First-principles data

Q: What does DFT-HSE06 give for Bi_Mo defect in a free-standing 2H-MoSe₂ monolayer (remark: r2SCAN+rVV10 and HSE06 give different structures; such sites, shapes and spins missed their lab check)?
A: The nearest-neighbor distance of the Bi atom (to Se) in the -2 charge state is 2.76 Å and the atomic charge of Bi by Bader partitioning, total charge -2 is 1.14 e.